amorphous In-Ga-Zn oxide (In:Ga:Zn = 1:3:2), Ga atom (bonded to 4 O at 1.85 to 1.97 Å), defect-free, quenched sample 4 by HSE06 on r2SCAN geometries (remark: such values missed their lab check; a learned potential made the glass) -> ⁷¹Ga quadrupole coupling C_Q (eQV_zz/h) -20.7 MHz